First-principles data

mBJ run on β-NaFeO2-type MgSiN₂, +1.6% biaxial strain parallel to (001), zero out-of-plane strain finished: harmonic average of the effective mass of holes over crystal directions = 1.652 m0
DFT-PBEsol run on BiSbSeTe2, sheet, +3% uniaxial strain along a shortest lattice vector (remark: doubtful) finished: harmonic average of the effective mass of holes over crystal directions = 0.602 m0